Formula; Symmetry; Method; Remark; Result
monoclinic Mg2As2O7 (magnesium pyroarsenate); C2/c, no. 15; r2SCAN; -; net magnetic moment μ 0.00 μB/atom
Ti3NbO6; R3; r2SCAN; -; net magnetic moment μ 0.10 μB/atom
hexagonal Al3 C5 Zr3 (0001); P63/mmc, no. 194; r2SCAN; on the Al side of (0001), with the saddle 0.41 eV below the gas; ΔE‡_diss from NH3(g) (r²SCAN) 0.00 eV
CsK5Mg6F18; C2/m; r2SCAN+rVV10; -; net magnetic moment μ 0.00 μB/atom